Simulation summary

| Formula | Space group | System | Theory | Remark | Result |
|---|---|---|---|---|---|
| InAl3SbAs3 | P3m1 | (10-10) plane strained biaxially by +1.5% | DD-RSH-CAM | - | calculated minimum direct energy gap 1.046 eV |
| Ba2FeO3 | Immm | - | HISS | doubtful: it relaxed to a cell whose proportions differ from the given one's by over 8% | lowest zone-center optical phonon frequency (negative if imaginary) 88.15 1/cm |
| Mo4AlSnC2 | P-6m2 | - | SCAN+rVV10 | - | calculated Eg 0.00 eV |
| Ca2CdO3 | Immm | - | HISS | - | calculated Eg 2.78 eV |